{"formula": "cubic HgNi₄Hf", "sg": "F4̄3m", "xc": "mBEEF", "density of states within about 0.4 eV of the Fermi level [states/eV per atom]": 0.697}